Calculated properties

1. Ti2Pd2Ni2InAl [P-4m2, No. 115]: optB88-vdW (remark: doubtful: it includes the strain energy of another functional's geometry) formation energy -0.55 eV per atom
2. CdGaSbTe [Cm, No. 8]: r2SCANh calculated band gap 0.71 eV
3. CoNiGa2 [P4/mmm, No. 123]: r²SCAN lowest optical phonon at the zone centre (negative if imaginary) 126.1 cm⁻¹
4. SrMg2Al2 [I4/mmm, No. 139]: HISS volume 25.4 Å³ per atom
5. Ca2CdZn3Se6 [P3m1]: PET-OMat-S (machine-learned potential) (remark: without LO-TO splitting) highest zone-center phonon frequency 268 cm⁻¹
6. BAl2P2As [P3m1, No. 156]: WC hole mass (harmonic mean over directions) 0.302 m_e
7. FePb [P6/mmm]: HISS calculated band gap 0.00 eV
8. Zn2TeSe [Cm], +2.4% biaxial strain in the (001) plane, other dimensions held: r²SCAN lowest optical phonon at the zone centre (negative if imaginary) 41.72 cm⁻¹
9. Rh2Co3Ni [C2/m, No. 12], uniaxial strain ε = +2% along [001]: GGA-PBEsol density of states within about 0.2 eV of the Fermi level 1.363 states/eV per atom, spin polarisation near the Fermi level -21.33 %, largest spin moment on one atom 1.822 μB, energy relative to the unstrained cell 2.903 meV/atom, uniaxial stress, positive in tension 3.754 GPa
10. InAl3N3As [R3m, No. 160], (0001)-plane biaxial strain: +0.75%: GGA-PBEsol lowest optical phonon at the zone centre (negative if imaginary) 70.48 cm⁻¹
11. KCaIrH6 [F-43m, No. 216]: LDA (remark: without LO-TO splitting) highest zone-center phonon frequency 2025 cm⁻¹
12. Ta3NbMo2C6 [P3m1, No. 156]: r²SCAN formation energy -0.45 eV per atom